First-principles data

an isolated pair of neutral Al and Bi atoms (lowest electronic state found, positive if the Bi end is positive) was studied in scalar-relativistic r2SCAN, where its dipole moment (0.25 Å apart) equals 0.30 D, its dipole moment (0.3 Å apart) equals 1.51 D, its dipole moment (0.35 Å apart) equals 2.54 D, its dipole moment (0.4 Å apart) equals 2.50 D, its dipole moment (0.45 Å apart) equals -0.42 D and its dipole moment (0.5 Å apart) equals -0.95 D. An O atom (bonded to 1 In, 2 Ga and 1 Zn; 3.80 Å from the defect) at an O vacancy (charge +2; the missing O was bonded to 1 Ga and 2 Zn; nearest metals Zn at 1.9 Å, Zn at 2.0 Å, Ga at 2.2 Å, Zn at 3.3 Å and Ga at 3.5 Å) in low-density non-crystalline InGaZnO4 (mass density 5.24 g/cm³) was studied in LAK on r2SCAN geometries (remark: such values missed their lab check; a learned potential made the glass), where its quadrupole coupling C_Q of ¹⁷O equals 3.53 MHz. Within harmonic transition-state theory on RPBE//rev-vdW-DF2, the reaction chain-C6* → CCCCC* + C* on Si-terminated MnP-type RhSi(011) (axes b < a < c) (chain-C6: a chain of bare carbon atoms) is found to have a log10 of the forward rate constant in s⁻¹ (200 °C) of -9.2, a log10 of the forward rate constant in s⁻¹ (300 °C) of -5.3, a log10 of the forward rate constant in s⁻¹ (400 °C) of -2.5 and a log10 of the backward rate constant in s⁻¹ (300 °C, per site at unit coverages) of 5.2. Vac_Hf in ferroelectric orthorhombic HfO2 (M_tot = 0 μ_B at q = -2, M_tot = 1 μ_B at q = -3, metastable state at q = -3) was studied in HISS (remark: a lower electronic state was found; one charge is never the lowest (negative U); one vibration describes it poorly; such values missed their lab check), where its Huang Rhys factor (charge -2, from the geometry of charge -3) equals 40, its effective phonon energy (charge -2, along the -2/-3 configuration coordinate) equals 92 meV and its effective phonon energy (charge -3, along the -2/-3 configuration coordinate) equals 49 meV. Within HSE06-D3//r2SCAN+rVV10, tricarbonyl(1,3-cyclohexadiene)ruthenium adsorbed on amorphous SiO2 with 4.1 F per nm² (molecular adsorbate, areal density 0.69 nm⁻²) (remark: not checked against measurements; one small patch, and a learned potential made the glass; the surface is metastable, as it has a lower form) is found to have an adsorption energy (negative if bound) of -0.86 eV. An O atom (bonded to 2 In and 2 Zn; 3.23 Å from the defect) at interstitial H (charge -1; as H on metal; nearest metals Zn at 1.7 Å, Zn at 1.7 Å, In at 2.7 Å, In at 3.0 Å and Zn at 3.0 Å) in a-In-Zn-O (cation ratio In:Zn = 1:5) was studied in HSE06 on r2SCAN geometries (remark: such values missed their lab check; a learned potential made the glass; usually not the lowest form at this charge), where its quadrupole coupling C_Q of ¹⁷O equals -2.57 MHz. Within r2SCAN, the Σ13 (431)[-111] symmetric tilt grain boundary in fluorite CoSi2 (remark: may include another fault beside the boundary; a lower structure may exist) is found to have a radius of the largest interstitial hole, to the nearest nucleus of 2.30 Å. Within r2SCAN + Boltzmann transport with a constant relaxation time, Zr2Al3 (Fdd2) (r2SCAN structure, axes c < a < b) (remark: this method missed its lab check on Hall coefficients for a constant mean free path; so anisotropic that a polycrystal's value can lie far from the mean) is found to have an ordinary weak-field Hall coefficient at 295 K (negative if electron-like) (field along a) of 3.77 ×10⁻¹⁰ m³/C, an ordinary weak-field Hall coefficient at 295 K (negative if electron-like) (field along b) of 3.10 ×10⁻¹⁰ m³/C, an ordinary weak-field Hall coefficient at 295 K (negative if electron-like) (field along c) of 5.18 ×10⁻¹⁰ m³/C and an ordinary weak-field Hall coefficient at 295 K (negative if electron-like) (averaged over directions) of 4.02 ×10⁻¹⁰ m³/C. Within r2SCAN + T-matrix and Boltzmann transport, Bi_C in cubic diamond (C) (+1 charge state, 1 × 10²⁰ defects per cm³, excluding phonon scattering by free carriers) (remark: this method missed its lab check on dopants that give free carriers) is found to have a mean phonon-defect scattering rate (4 THz) of 98 ns⁻¹, a mean phonon-defect scattering rate (6 THz) of 330 ns⁻¹, a mean phonon-defect scattering rate (8 THz) of 80 ns⁻¹, a mean phonon-defect scattering rate (12 THz) of 64 ns⁻¹, a mean phonon-defect scattering rate (16 THz) of 110 ns⁻¹ and a mean phonon-defect scattering rate (24 THz) of 120 ns⁻¹. Within ωB97M-V//ωB97X-D3(BJ), the gas-phase dissociation AlH2(OSiMe3)⁻ → AlH(OSiMe3) + H⁻ (remark: not checked against measurements) is found to have a dissociation energy at 0 K of 2.99 eV. Within scalar-relativistic r2SCAN, the isolated neutral F–Zr diatomic system (for the lowest state found, signed by the polarity of the zirconium end) is found to have a dipole moment (1.6 Å apart) of 1.38 D. An In atom (bonded to 6 O; 3.96 Å from the defect) at an O vacancy (charge +2; the missing O was bonded to 3 In; nearest metals In at 2.5 Å, In at 2.7 Å, In at 2.8 Å, In at 2.9 Å and In at 3.6 Å) in amorphous In2O3 was studied in r2SCAN (remark: not checked against measurements; a learned potential made the glass; without the cell's charged background, about 0.2 eV higher per unit of positive charge; with the core hole its sign may differ), where its initial-state In 1s binding-energy shift (relative to its element's mean in the defect-free film) equals 0.07 eV and its initial-state In 1s binding-energy shift (relative to the same atom without the defect) equals 0.08 eV.